DFT results

monoclinic Pb6Se5 (C2/m, No. 12) by r²SCAN+rVV10 → average volume per atom 29.9 Å³/atom
Th4Bi3 (I-43d) by r²SCAN+rVV10 → average volume per atom 32.5 Å³/atom
hexagonal Hf2Mn3Nb (P6_3/mmc, No. 194) by r2SCAN meta-GGA → average volume per atom 16.8 Å³/atom
hexagonal B2Rh3Y (P6/mmm, No. 191) by r2SCAN meta-GGA → average volume per atom 13.1 Å³/atom
tetragonal Nb8Re (I4/mmm, No. 139) by r2SCAN meta-GGA → average volume per atom 17.6 Å³/atom
cubic Mg3Te4Zn (P-43m, No. 215) by r²SCAN+rVV10 → average volume per atom 32.0 Å³/atom
Fe2Al4O9 (P-3c1) by r2SCAN meta-GGA → average volume per atom 9.1 Å³/atom
orthorhombic AgAlSSe (I2_12_12_1, No. 24) by HSE06+D3 → average volume per atom 22.0 Å³/atom